Computed values

Ta₃VW₂C₃ (P3m1)
functional: r2SCAN+rVV10
D(E) averaged from about 0.2 eV below to about 0.2 eV above EF: 0.375 states/eV per atom

HfGa₂Al (I4/mmm)
functional: WC
D(E) averaged from about 0.2 eV below to about 0.2 eV above EF: 0.291 states/eV per atom
mean magnitude of the group velocity on the Fermi surface: 7.091 10⁵ m/s

TaMoRu₃Rh₃ (P6̄m2)
functional: r2SCAN+D3(BJ)
D(E) averaged from about 0.2 eV below to about 0.2 eV above EF: 0.747 states/eV per atom

MgZrCd (P4/nmm)
functional: HSE06 hybrid DFT
D(E) averaged from about 0.2 eV below to about 0.2 eV above EF: 0.505 states/eV per atom

Rh (I4/mmm)
functional: r2SCAN meta-GGA
D(E) averaged from about 0.2 eV below to about 0.2 eV above EF: 1.374 states/eV per atom
mean magnitude of the group velocity on the Fermi surface: 5.712 10⁵ m/s

TiMoGe₂Si₂ (Amm2), uniaxial strain ε = -2% along [001]
functional: DFT-LDA
D(E) averaged from about 0.2 eV below to about 0.2 eV above EF: 0.427 states/eV per atom
energy difference ΔE with respect to the unstrained lattice: 6.062 meV atom⁻¹
uniaxial stress (tension positive): -6.925 GPa

Sc₂Co₃Al (R3̄m)
functional: AM05
D(E) averaged from about 0.2 eV below to about 0.2 eV above EF: 1.187 states/eV per atom

TiPtCuZn (I4̄m2)
functional: HSE06 hybrid DFT
D(E) averaged from about 0.2 eV below to about 0.2 eV above EF: 0.579 states/eV per atom
mean magnitude of the group velocity on the Fermi surface: 4.162 10⁵ m/s